Simulation summary

At the r2SCAN+rVV10 level, Pt2CrSe6 (space group C2/m) (at 600 K) shows a median MFP of heat-carrying phonons of 21 nm, a median group velocity of heat-carrying phonons of 1.9 km/s and a median relaxation time of heat-carrying phonons of 9.5 ps.

At the r2SCAN+rVV10 level, Ba<sub>2</sub>LaInS<sub>5</sub> (space group Cmc2<sub>1</sub>, orthorhombic) (evaluated at temperature T = 600 K) shows a median MFP of heat-carrying phonons of 3.6 nm, a median group velocity of heat-carrying phonons of 1.7 km/s and a median relaxation time of heat-carrying phonons of 2.5 ps.

At the r2SCAN level, Ti7NbN8 (space group Fm-3m) (at 300 K) shows a median MFP of heat-carrying phonons of 180 nm, a median group velocity of heat-carrying phonons of 4.9 km/s and a median relaxation time of heat-carrying phonons of 40 ps.

At the r2SCAN level, Na<sub>2</sub>SrV<sub>4</sub>O<sub>12</sub> (space group P4/nbm, tetragonal) (evaluated at temperature T = 300 K) shows a median MFP of heat-carrying phonons of 12 nm, a median group velocity of heat-carrying phonons of 2.4 km/s and a median relaxation time of heat-carrying phonons of 5.4 ps.